Calculations on orthorhombic ordered SrZn<sub>0.5</sub>Hg<sub>1.5</sub>Al<sub>2</sub> (Amm2) with r²SCAN yield an avg. distance from Hg to its 5 NNs of 2.755 Å.